Computed values

With r²SCAN+rVV10, we obtain for hexagonal PbNbTe₂ (#187) a formation enthalpy of -0.43 eV per atom. Calculations on cubic PtCdSn (#216) with r2SCAN yield a formation enthalpy of -0.44 eV per atom. With r²SCAN+rVV10, we obtain for Li3NbO4 (C2/m) a formation enthalpy of -2.64 eV per atom. With r2SCAN, we obtain for tetragonal BaMgGeS₄ (#82) a formation enthalpy of -1.40 eV per atom. With r2SCAN, we obtain for trigonal Pb₂CdF₆ (#164) a formation enthalpy of -2.52 eV per atom. With r2SCAN, we obtain for K3N (R-3c) (no spin) a formation enthalpy of 0.47 eV per atom. With r²SCAN+U, we obtain for orthorhombic LiCo₃O₄ (#65) a formation enthalpy of -1.39 eV per atom. Calculations on Li7BaZn4 (P-3m1) with r2SCAN yield a formation enthalpy of -0.09 eV per atom. With PBEsol, we obtain for Li2PtO2 (Immm) a formation enthalpy of -1.35 eV per atom. With r²SCAN+rVV10, we obtain for hexagonal HfBeB (#194) a formation enthalpy of -0.66 eV per atom. With r2SCAN, we obtain for tetragonal LaCu₆P₂ (#123) a formation enthalpy of -0.44 eV per atom. Calculations on hexagonal Li₄CuCl₅ (#186) with r²SCAN+rVV10 yield a formation enthalpy of -1.80 eV per atom.